Calculations on Fe_Hf in HfSiO₄ (I4₁/amd) (most stable geometry for each charge state) with DFT (r2SCAN) (remark: the supercell may bias an open shell's anisotropy; not checked against measurements) yield a strain derivative of the defect formation energy, dE_f/dε, for biaxial tension in the (001) plane, q = -1, EF at the VBM of 90 meV/% and a dE_f/dε (uniaxial stress ∥ [100], tensile ε > 0, q = -1, EF = E_VBM) of 43 meV/%. With DD-r2SCAN, we obtain for Ti on Al's site in rhombohedral LaAlO3 (R-3c) (in its lowest form at each charge) (remark: rough, as the host's stress is far from linear; the supercell may bias an open shell's anisotropy; not checked against measurements) a biaxial strain coefficient of the formation energy, (001) plane, tensile strain positive, charge state q = 0 of -215 meV/%, a strain sensitivity of the defect formation energy under [100] uniaxial tensile stress, signed minimum over orientations (q = 0) of -53 meV/% and a dE_f/dε for uniaxial stress ∥ [100] (ε > 0 in tension, q = 0, max. over orientations) of -49 meV/%.